Calculated properties

* hafnium oxide (HfO2) in Pca21, Ta_Hf, charge 0, spin 1/2, about C1 symmetry, nucleus: Hf with 7 O at 2.04 to 2.26 Å, 3.38 Å from the atom with the most spin: r2SCAN on HSE06 geometries (remark: the electron may be partly the host's own) net spin within the atom's Voronoi cell 0.008 electrons